First-principles data

La3Ag2Sn4 in No. 12 was studied in r²SCAN, where its bare intraband plasma frequency ħω_p equals 2.62 eV, its unscreened plasma energy (minimum over polarisation directions) equals 2.17 eV, its lowest plasmon energy ħω_pl equals 12.52 eV, its solar absorptivity of the opaque material equals 49 %, its visible light transmission (VLT) through a 10 nm film equals 24 % and its hyperbolic bandwidth equals 0.00 eV.